crystal; space group; system; expt.; method; remark; vacuum work function [eV]
CoIrTa4; P4/mcc, tetragonal; (101) surface plane, 7.8 Å thick film; -; HSE06; -; 4.40
Mn2TaGe; Fm-3m, cubic; (110) surface plane, 6.2 Å thick film; -; r²SCAN+rVV10; -; 4.49
hcp Ca; -; (0001) surface plane, 12.8 Å thick film; Ca (Fm-3m): work function = 2.87 eV (photoelectric); PBEsol; -; 3.10
Heusler GaNi2Ta; -; (110) surface plane, 8.4 Å thick film; -; r2SCAN; -; 4.56
In2Sc4O; I4/mmm, tetragonal; (001) surface plane, 7.5 Å thick film; -; vdW-DF; -; 3.10
SnNi2As; Pmmn, orthorhombic; (001) surface plane, 6.5 Å thick film; -; HSE06; doubtful; 3.82
SnAs; -; (10-10) surface slab, ≈10-Å-thick layer; -; PBEsol; -; 4.78
Pd2Co; I4/mmm, tetragonal; (001) surface plane, 22.2 Å thick film; -; PBEsol; -; 4.97